Formula	System	Theory	Shortest adsorbate-to-substrate H–Rh bond distance [Å]
atomic H adsorbed on Rh(111) precovered with 6.0 CH3C per nm²	1.01 nm² cell	rev-vdW-DF2	1.85